Relaxed structures from a DFT study of atomic H adsorbed on Ru(10-15) precovered with 2.4 PhEt per nm²

They can include metastable forms and reference structures, such as a clean host or a free molecule. Learned potentials proposed many of the starting structures, and made any amorphous part.

A slab (C32H41Ru100), relaxed in rev-vdW-DF2 with the first 50 atoms held:
173
Lattice="14.2115 0 0 -6.4626 11.9131 0 0 0 25" pbc="T T F"
Ru 7.378 0.919 6
Ru 6.086 3.301 6
Ru 4.793 5.684 6
Ru 3.501 8.067 6
Ru 2.208 10.449 6
Ru 0.273 0.148 6.134
Ru -1.02 2.53 6.134
Ru -2.312 4.913 6.134
Ru -3.605 7.296 6.134
Ru -4.897 9.678 6.134
Ru 4.793 1.058 6.803
Ru 3.501 3.441 6.803
Ru 2.208 5.824 6.803
Ru 0.916 8.206 6.803
Ru -0.377 10.589 6.803
Ru 11.899 0.287 6.937
Ru 10.607 2.67 6.937
Ru 9.314 5.053 6.937
Ru 8.022 7.435 6.937
Ru 6.729 9.818 6.937
Ru 2.208 1.198 7.607
Ru 0.916 3.581 7.607
Ru -0.377 5.963 7.607
Ru -1.669 8.346 7.607
Ru -2.962 10.729 7.607
Ru 9.314 0.427 7.741
Ru 8.022 2.81 7.741
Ru 6.729 5.192 7.741
Ru 5.437 7.575 7.741
Ru 4.144 9.957 7.741
Ru -0.377 1.338 8.411
Ru -1.669 3.72 8.411
Ru -2.962 6.103 8.411
Ru -4.254 8.485 8.411
Ru -5.547 10.868 8.411
Ru 6.729 0.567 8.544
Ru 5.437 2.949 8.544
Ru 4.144 5.332 8.544
Ru 2.852 7.714 8.544
Ru 1.559 10.097 8.544
Ru 11.25 1.477 9.214
Ru 9.957 3.86 9.214
Ru 8.665 6.242 9.214
Ru 7.372 8.625 9.214
Ru 6.08 11.008 9.214
Ru 4.144 0.706 9.348
Ru 2.852 3.089 9.348
Ru 1.559 5.471 9.348
Ru 0.267 7.854 9.348
Ru -1.026 10.237 9.348
Ru 8.666 1.616 10.007
Ru 7.374 4 10.004
Ru 6.085 6.388 10.005
Ru 4.792 8.761 10.024
Ru 3.493 11.148 10.013
Ru 1.568 0.85 10.115
Ru 0.279 3.236 10.121
Ru -1.019 5.628 10.139
Ru -2.307 7.999 10.127
Ru -3.594 10.385 10.128
Ru 6.087 1.771 10.764
Ru 4.799 4.141 10.78
Ru 3.495 6.521 10.78
Ru 2.211 8.906 10.766
Ru 0.911 11.278 10.77
Ru 13.173 0.975 10.914
Ru 11.885 3.364 10.931
Ru 10.603 5.759 10.927
Ru 9.306 8.121 10.929
Ru 7.999 10.524 10.927
Ru 3.483 1.883 11.631
Ru 2.172 4.275 11.64
Ru 0.865 6.658 11.627
Ru -0.412 9.034 11.648
Ru -1.712 11.421 11.622
Ru 10.597 1.156 11.737
Ru 9.293 3.494 11.696
Ru 7.992 5.873 11.733
Ru 6.712 8.263 11.711
Ru 5.432 10.635 11.747
Ru -0.408 4.405 12.322
Ru -3.023 9.203 12.318
Ru -4.28 11.523 12.324
Ru 0.896 2.007 12.353
Ru -1.705 6.793 12.421
Ru 8.003 1.267 12.53
Ru 6.677 3.668 12.481
Ru 5.419 5.989 12.45
Ru 4.118 8.371 12.543
Ru 2.796 10.761 12.481
H 4.4 11.635 12.953
Ru 12.588 2.208 13.128
Ru 11.266 4.583 13.118
Ru 8.686 9.335 13.062
Ru 7.443 11.686 13.144
Ru 4.132 3.816 13.193
Ru 9.948 7 13.155
Ru 0.223 10.956 13.237
Ru 5.378 1.469 13.29
Ru 2.844 6.1 13.286
Ru 1.53 8.604 13.282
C 1.213 1.966 14.529
C 8.147 2.034 14.611
H 2.179 2.474 14.63
H 9.028 2.678 14.617
C -1.865 6.689 14.734
C 1.174 0.53 14.77
C 8.305 0.636 14.818
C 6.843 2.646 14.835
C 0.024 2.731 14.813
H 6.352 6.17 14.822
H 6.705 7.895 14.781
C 4.191 8.79 14.773
H -1.65 9.383 14.824
H 4.952 9.574 14.822
H 2.139 0.014 14.882
H -0.837 7.027 14.916
H 9.323 0.26 14.955
H 6.82 3.733 15.005
H 0.167 3.805 14.952
C -2.153 5.279 15.03
C 4.61 7.445 14.965
C -2.913 7.653 15.032
C 9.653 5.823 15.14
C 2.81 9.161 15.069
C 13.022 2.099 15.232
C 10.713 4.838 15.212
C 0.722 11.704 15.19
C 5.881 0.436 15.298
C 12.992 0.652 15.252
H 8.625 5.496 15.306
C 3.635 6.425 15.269
C 2.236 6.768 15.34
C 6.058 7.145 15.266
C 9.975 7.205 15.321
H -3.314 9.757 15.305
C 7.742 11.791 15.264
C 5.745 1.873 15.351
H -1.342 4.685 15.442
C 1.846 8.163 15.39
H 8.491 9.789 15.394
H 2.649 10.184 15.398
C -2.49 9.039 15.458
H 12.077 0.166 15.601
H 4.347 3.464 15.671
H 10.503 3.873 15.682
H 3.996 5.508 15.739
H 1.54 6.03 15.749
H 9.243 7.9 15.738
H -1.394 11.765 15.739
H 12.262 2.655 15.784
H 0.907 10.84 15.837
H 0.929 8.44 15.92
H 6.842 10 16.013
C 7.835 10.474 15.986
H 3.778 1.874 16.204
C 4.667 2.525 16.177
C 6.3 7.11 16.785
C -2.066 9.034 16.936
H 7.361 6.916 17.005
H -1.239 8.328 17.109
H 6.021 8.069 17.249
H 5.704 6.32 17.268
H -1.733 10.034 17.256
C 8.406 10.602 17.404
H -4.796 11.038 17.384
C 5.132 2.849 17.603
H 6.003 3.523 17.589
H -2.903 8.732 17.584
H 8.468 9.619 17.895
H 7.768 11.254 18.02
H 5.427 1.931 18.133
H 4.331 3.335 18.178

A slab (C32H41Ru100), relaxed in rev-vdW-DF2 with the first 50 atoms held:
173
Lattice="14.2115 0 0 -6.4626 11.9131 0 0 0 25" pbc="T T F"
Ru 7.378 0.919 6
Ru 6.086 3.301 6
Ru 4.793 5.684 6
Ru 3.501 8.067 6
Ru 2.208 10.449 6
Ru 0.273 0.148 6.134
Ru -1.02 2.53 6.134
Ru -2.312 4.913 6.134
Ru -3.605 7.296 6.134
Ru -4.897 9.678 6.134
Ru 4.793 1.058 6.803
Ru 3.501 3.441 6.803
Ru 2.208 5.824 6.803
Ru 0.916 8.206 6.803
Ru -0.377 10.589 6.803
Ru 11.899 0.287 6.937
Ru 10.607 2.67 6.937
Ru 9.314 5.053 6.937
Ru 8.022 7.435 6.937
Ru 6.729 9.818 6.937
Ru 2.208 1.198 7.607
Ru 0.916 3.581 7.607
Ru -0.377 5.963 7.607
Ru -1.669 8.346 7.607
Ru -2.962 10.729 7.607
Ru 9.314 0.427 7.741
Ru 8.022 2.81 7.741
Ru 6.729 5.192 7.741
Ru 5.437 7.575 7.741
Ru 4.144 9.957 7.741
Ru -0.377 1.338 8.411
Ru -1.669 3.72 8.411
Ru -2.962 6.103 8.411
Ru -4.254 8.485 8.411
Ru -5.547 10.868 8.411
Ru 6.729 0.567 8.544
Ru 5.437 2.949 8.544
Ru 4.144 5.332 8.544
Ru 2.852 7.714 8.544
Ru 1.559 10.097 8.544
Ru 11.25 1.477 9.214
Ru 9.957 3.86 9.214
Ru 8.665 6.242 9.214
Ru 7.372 8.625 9.214
Ru 6.08 11.008 9.214
Ru 4.144 0.706 9.348
Ru 2.852 3.089 9.348
Ru 1.559 5.471 9.348
Ru 0.267 7.854 9.348
Ru -1.026 10.237 9.348
Ru 8.659 1.62 10.001
Ru 7.382 4.004 10
Ru 6.084 6.38 10.008
Ru 4.783 8.769 10.024
Ru 3.498 11.148 10.007
Ru 1.572 0.846 10.133
Ru 0.283 3.224 10.118
Ru -1.01 5.615 10.13
Ru -2.307 8 10.129
Ru -3.608 10.37 10.128
Ru 6.091 1.761 10.765
Ru 4.785 4.147 10.776
Ru 3.502 6.528 10.774
Ru 2.197 8.905 10.784
Ru 0.915 11.299 10.785
Ru 13.173 0.994 10.905
Ru 11.885 3.369 10.917
Ru 10.59 5.74 10.929
Ru 9.292 8.137 10.932
Ru 8.016 10.497 10.938
Ru 3.456 1.886 11.615
Ru 2.18 4.26 11.648
Ru 0.886 6.627 11.615
Ru -0.394 9.023 11.649
Ru -1.692 11.389 11.622
Ru 10.561 1.111 11.746
Ru 9.3 3.51 11.699
Ru 8.01 5.894 11.721
Ru 6.684 8.248 11.721
Ru 5.396 10.663 11.719
Ru 0.888 1.972 12.333
Ru -1.691 6.792 12.314
Ru -4.307 11.582 12.326
Ru -0.399 4.386 12.366
Ru -2.981 9.151 12.418
Ru 2.817 10.806 12.448
Ru 7.976 1.257 12.541
Ru 6.727 3.655 12.504
Ru 5.386 6.003 12.45
Ru 4.102 8.426 12.561
Ru 12.549 2.136 13.116
Ru 11.326 4.578 13.134
Ru 9.944 6.905 13.129
Ru 7.366 11.716 13.059
Ru 5.408 1.3 13.233
Ru 4.175 3.731 13.235
Ru 8.704 9.395 13.172
Ru 0.275 10.925 13.213
Ru 2.906 6.095 13.291
Ru 1.499 8.589 13.292
H 7.086 8.693 13.4
C 7.737 3.365 14.517
H 8.697 3.889 14.491
C -0.297 4.343 14.585
C -2.873 9.714 14.584
H -2.042 10.428 14.622
C 7.76 1.913 14.691
C -0.109 2.913 14.744
C 6.557 4.13 14.729
C 4.588 8.107 14.73
C -2.609 8.329 14.72
H 0.929 2.539 14.763
H 0.576 4.98 14.757
H -1.563 8.005 14.77
H 5.663 8.281 14.785
C 3.72 9.233 14.782
C -4.225 10.21 14.836
H 4.172 10.232 14.83
C -1.61 4.884 14.945
H 6.671 5.208 14.857
H -4.324 11.282 15.041
H -0.08 0.156 15.084
H 8.686 1.492 15.107
C 5.288 3.52 15.116
C 4.075 6.789 15.091
C -3.655 7.415 15.133
C 6.496 1.317 15.154
C 13.063 2.043 15.213
C 11.733 2.577 15.236
C 2.332 9.106 15.214
C 5.294 2.075 15.336
C 11.513 4.013 15.259
H -1.623 5.915 15.294
C 9.226 7.906 15.343
C 8.959 9.322 15.306
C 2.693 6.625 15.4
C 1.809 7.773 15.366
H 1.946 11.191 15.445
H 4.793 6.056 15.457
H 10.919 1.923 15.558
H 6.544 0.352 15.667
H -3.382 6.5 15.657
H 7.223 7.213 15.662
H 12.478 0.062 15.793
C 13.389 0.681 15.762
H 3.21 1.912 15.823
H 4.634 4.1 15.786
H 10.635 4.391 15.793
H 8.465 5.962 15.806
H 0.824 7.66 15.833
H 2.365 5.727 15.934
H 8.095 9.709 15.853
H 4.109 0.395 15.966
C 8.237 7.013 16.045
C 1.743 10.253 15.996
H 0.646 10.13 16.052
C 4.171 1.48 16.157
C -0.155 0.731 17.145
H 0.783 1.306 17.108
C 2.322 10.361 17.414
H 3.414 10.503 17.381
H 7.826 11.633 17.511
C 8.258 7.207 17.569
C 4.363 1.723 17.661
H 7.992 8.239 17.844
H 13.389 1.218 17.872
H 4.404 2.8 17.887
H 5.303 1.271 18.012
H 9.258 6.997 17.978
H 2.119 9.445 17.991
H 1.885 11.213 17.956
H 7.54 6.53 18.056
H 3.537 1.285 18.24

A slab (C32H41Ru100), relaxed in rev-vdW-DF2 with the first 50 atoms held:
173
Lattice="14.2115 0 0 -6.4626 11.9131 0 0 0 25" pbc="T T F"
Ru 7.378 0.919 6
Ru 6.086 3.301 6
Ru 4.793 5.684 6
Ru 3.501 8.067 6
Ru 2.208 10.449 6
Ru 0.273 0.148 6.134
Ru -1.02 2.53 6.134
Ru -2.312 4.913 6.134
Ru -3.605 7.296 6.134
Ru -4.897 9.678 6.134
Ru 4.793 1.058 6.803
Ru 3.501 3.441 6.803
Ru 2.208 5.824 6.803
Ru 0.916 8.206 6.803
Ru -0.377 10.589 6.803
Ru 11.899 0.287 6.937
Ru 10.607 2.67 6.937
Ru 9.314 5.053 6.937
Ru 8.022 7.435 6.937
Ru 6.729 9.818 6.937
Ru 2.208 1.198 7.607
Ru 0.916 3.581 7.607
Ru -0.377 5.963 7.607
Ru -1.669 8.346 7.607
Ru -2.962 10.729 7.607
Ru 9.314 0.427 7.741
Ru 8.022 2.81 7.741
Ru 6.729 5.192 7.741
Ru 5.437 7.575 7.741
Ru 4.144 9.957 7.741
Ru -0.377 1.338 8.411
Ru -1.669 3.72 8.411
Ru -2.962 6.103 8.411
Ru -4.254 8.485 8.411
Ru -5.547 10.868 8.411
Ru 6.729 0.567 8.544
Ru 5.437 2.949 8.544
Ru 4.144 5.332 8.544
Ru 2.852 7.714 8.544
Ru 1.559 10.097 8.544
Ru 11.25 1.477 9.214
Ru 9.957 3.86 9.214
Ru 8.665 6.242 9.214
Ru 7.372 8.625 9.214
Ru 6.08 11.008 9.214
Ru 4.144 0.706 9.348
Ru 2.852 3.089 9.348
Ru 1.559 5.471 9.348
Ru 0.267 7.854 9.348
Ru -1.026 10.237 9.348
Ru 8.666 1.621 10.004
Ru 7.374 4.003 10.033
Ru 6.085 6.383 10.006
Ru 4.787 8.769 10.001
Ru 3.498 11.144 9.993
Ru 1.567 0.86 10.15
Ru 0.273 3.235 10.123
Ru -1.012 5.619 10.129
Ru -2.309 7.994 10.115
Ru -3.599 10.384 10.128
Ru 6.081 1.761 10.786
Ru 4.8 4.144 10.779
Ru 3.498 6.519 10.785
Ru 2.202 8.904 10.753
Ru 0.912 11.292 10.785
Ru 13.184 0.988 10.925
Ru 11.884 3.362 10.92
Ru 10.591 5.752 10.923
Ru 9.288 8.123 10.917
Ru 8.009 10.509 10.937
Ru 3.455 1.897 11.619
Ru 0.897 6.634 11.62
Ru -0.403 9.05 11.625
Ru -1.696 11.412 11.647
Ru 10.578 1.109 11.729
Ru 9.3 3.497 11.709
Ru 2.175 4.272 11.652
Ru 7.997 5.891 11.74
Ru 6.693 8.265 11.731
Ru 5.416 10.66 11.69
Ru -0.439 4.434 12.318
Ru -1.682 6.764 12.324
Ru -2.979 9.143 12.344
Ru -4.281 11.559 12.328
Ru 7.999 1.245 12.447
Ru 0.877 2.024 12.424
Ru 5.4 5.997 12.447
Ru 4.115 8.412 12.516
Ru 2.81 10.771 12.484
Ru 6.722 3.624 12.594
Ru 12.492 2.206 13.131
Ru 11.287 4.574 13.067
Ru 10.006 6.895 13.136
Ru 7.394 11.747 13.127
Ru 2.856 6.212 13.246
Ru 8.722 9.345 13.15
Ru 0.283 10.949 13.236
Ru 5.436 1.321 13.274
Ru 4.095 3.877 13.291
Ru 1.453 8.531 13.267
H 7.073 8.677 13.43
C -2.62 9.18 14.486
C 4.391 9.666 14.479
H 5.394 10.096 14.459
H -1.675 9.731 14.587
C 3.263 10.58 14.601
H 9.049 1.79 14.71
C 0.943 1.875 14.737
H 9.269 3.529 14.707
C -2.603 7.751 14.708
C 4.266 8.272 14.74
C 6.665 4.236 14.777
H 1.48 4.511 14.839
H -1.62 7.261 14.779
C -3.849 9.899 14.758
H 2.005 2.092 14.882
C 7.211 2.921 14.858
H 7.356 5.082 14.856
H -3.732 10.974 14.913
H 3.485 11.595 14.944
C 0.495 0.503 15.018
C 0.022 2.939 14.991
H 5.17 7.706 14.982
C 1.989 9.997 15.027
C 5.258 4.471 15.108
H -0.171 5.085 15.119
C 2.962 7.703 15.087
C 13.327 0.215 15.238
C 12.369 1.299 15.192
C 6.334 1.797 15.177
C -1.359 2.65 15.235
C 8.676 2.726 15.178
C -3.742 7.054 15.235
C 9.191 9.221 15.239
C 4.926 2.016 15.347
H 11.3 5.088 15.347
C 9.231 7.774 15.286
C 4.403 3.364 15.395
C 0.547 4.291 15.394
C 1.853 8.607 15.371
H 11.344 1.105 15.511
H 4.988 5.461 15.482
H 1.241 10.683 15.467
H -5.232 11.745 15.451
H 6.8 0.922 15.638
H 12.226 3.436 15.658
H 2.954 6.753 15.652
H 8.354 7.255 15.684
H 6.579 11.197 15.735
H 4.321 1.22 15.793
H 8.433 9.747 15.824
H 3.462 3.54 15.923
C 10.652 5.755 15.967
H 0.452 7.128 16.04
H 9.681 5.248 16.062
H -0.148 8.79 16.115
C 0.741 8.163 16.291
C 8.92 2.674 16.694
H 9.996 2.601 16.915
C 0.81 4.315 16.91
H 8.423 1.806 17.153
H 1.493 3.502 17.203
H 8.53 3.578 17.188
H 1.266 5.269 17.216
C -2.909 5.927 17.345
H -1.915 6.391 17.257
H -0.123 4.186 17.479
C 1.148 8.248 17.769
H 11.42 4.956 17.851
H -3.528 6.573 17.985
H 2.029 7.621 17.975
H 1.403 9.282 18.045
H 0.33 7.911 18.423

A slab (C32H41Ru100), relaxed in rev-vdW-DF2 with the first 50 atoms held:
173
Lattice="14.2115 0 0 -6.4626 11.9131 0 0 0 25" pbc="T T F"
Ru 7.378 0.919 6
Ru 6.086 3.301 6
Ru 4.793 5.684 6
Ru 3.501 8.067 6
Ru 2.208 10.449 6
Ru 0.273 0.148 6.134
Ru -1.02 2.53 6.134
Ru -2.312 4.913 6.134
Ru -3.605 7.296 6.134
Ru -4.897 9.678 6.134
Ru 4.793 1.058 6.803
Ru 3.501 3.441 6.803
Ru 2.208 5.824 6.803
Ru 0.916 8.206 6.803
Ru -0.377 10.589 6.803
Ru 11.899 0.287 6.937
Ru 10.607 2.67 6.937
Ru 9.314 5.053 6.937
Ru 8.022 7.435 6.937
Ru 6.729 9.818 6.937
Ru 2.208 1.198 7.607
Ru 0.916 3.581 7.607
Ru -0.377 5.963 7.607
Ru -1.669 8.346 7.607
Ru -2.962 10.729 7.607
Ru 9.314 0.427 7.741
Ru 8.022 2.81 7.741
Ru 6.729 5.192 7.741
Ru 5.437 7.575 7.741
Ru 4.144 9.957 7.741
Ru -0.377 1.338 8.411
Ru -1.669 3.72 8.411
Ru -2.962 6.103 8.411
Ru -4.254 8.485 8.411
Ru -5.547 10.868 8.411
Ru 6.729 0.567 8.544
Ru 5.437 2.949 8.544
Ru 4.144 5.332 8.544
Ru 2.852 7.714 8.544
Ru 1.559 10.097 8.544
Ru 11.25 1.477 9.214
Ru 9.957 3.86 9.214
Ru 8.665 6.242 9.214
Ru 7.372 8.625 9.214
Ru 6.08 11.008 9.214
Ru 4.144 0.706 9.348
Ru 2.852 3.089 9.348
Ru 1.559 5.471 9.348
Ru 0.267 7.854 9.348
Ru -1.026 10.237 9.348
Ru 8.672 1.619 10.035
Ru 7.378 4.004 10.006
Ru 6.087 6.393 9.999
Ru 4.787 8.76 10.007
Ru 3.492 11.147 10.011
Ru 1.567 0.861 10.114
Ru 0.276 3.238 10.131
Ru -1.021 5.611 10.118
Ru -2.301 7.999 10.132
Ru -3.598 10.381 10.128
Ru 6.092 1.76 10.77
Ru 4.788 4.136 10.78
Ru 3.504 6.528 10.759
Ru 2.204 8.901 10.785
Ru 0.912 11.291 10.787
Ru 13.19 0.981 10.91
Ru 10.606 5.748 10.944
Ru 8.003 10.513 10.923
Ru 11.877 3.379 10.953
Ru 9.301 8.117 10.961
Ru 3.478 1.896 11.64
Ru 2.186 4.248 11.616
Ru 0.865 6.657 11.62
Ru -1.71 11.428 11.614
Ru 10.577 1.112 11.721
Ru 9.285 3.498 11.715
Ru 8 5.896 11.7
Ru 6.727 8.27 11.697
Ru -0.411 9.049 11.652
Ru 5.402 10.633 11.74
Ru 0.869 2.06 12.331
Ru -0.402 4.387 12.325
Ru -1.664 6.806 12.321
Ru -2.984 9.152 12.326
Ru -4.291 11.568 12.349
Ru 6.687 3.621 12.446
Ru 5.441 6.029 12.507
Ru 4.086 8.371 12.524
Ru 2.819 10.747 12.46
Ru 7.984 1.223 12.554
H 11.947 0.159 13.064
Ru 12.578 2.217 13.077
Ru 8.74 9.39 13.138
Ru 11.324 4.577 13.175
Ru 2.741 6.186 13.235
Ru 10.017 6.957 13.168
Ru 1.532 8.541 13.223
Ru 7.351 11.752 13.151
Ru 5.412 1.492 13.29
Ru 4.141 3.858 13.252
Ru 0.234 10.866 13.296
C 5.721 7.162 14.498
H 6.679 7.691 14.465
C -4.11 11.678 14.53
H 3.369 0.139 14.657
C 1.274 0.715 14.681
H 1.543 1.787 14.68
H 8.641 4.185 14.69
C 5.723 5.758 14.733
C 4.521 7.979 14.664
C 8.003 1.539 14.816
H 3.608 10.777 14.82
H 10.455 0.586 14.867
H 8.813 2.263 14.913
C 9.521 4.799 14.885
H 6.682 5.264 14.911
C -4.379 10.288 14.894
C 8.36 0.174 15.03
H -0.365 6.89 15.047
C 6.64 1.981 15.116
H -0.923 2.299 15.125
C 4.509 5.037 15.108
C 9.318 6.212 15.084
C 3.319 7.257 15.117
H 4.684 8.978 15.086
C -0.009 0.348 15.207
C 10.754 4.162 15.212
H -1.408 8.299 15.191
H -3.51 9.693 15.177
C -2.296 5 15.31
C 3.302 5.837 15.337
C -2.442 6.423 15.326
H 8.321 6.579 15.329
C -3.737 7.014 15.348
C 8.517 9.87 15.271
C 7.449 10.856 15.285
C 0.89 11.111 15.332
C -0.492 11.514 15.337
C 3.335 11.735 15.312
C 5.636 1.013 15.406
H 6.504 3.01 15.454
H 10.788 3.104 15.479
H -1.327 4.576 15.581
C -1.238 7.287 15.597
H 2.53 7.849 15.605
H 6.476 10.549 15.678
H -1.24 10.801 15.697
C 13.319 1.405 15.816
H 4.634 4.167 15.776
H -3.84 8.007 15.779
H 8.369 8.941 15.83
H 1.197 10.165 15.788
H 12.293 1.023 15.911
H 4.724 1.317 15.928
H 2.081 4.161 15.873
H 1.237 5.708 15.922
C 2.195 5.22 16.164
C 3.578 11.614 16.826
H 4.625 11.349 17.036
H 0.619 2.341 17.087
C -0.921 7.366 17.099
C -0.39 1.911 17.175
H 9.818 0.653 17.334
H -0.034 7.996 17.273
H 2.941 10.837 17.274
H -0.716 6.369 17.517
H -1.06 2.686 17.579
C 2.468 5.328 17.671
H -1.763 7.8 17.659
H -0.344 1.084 17.9
H 3.414 4.833 17.939
H 2.542 6.381 17.982
H 1.661 4.858 18.254
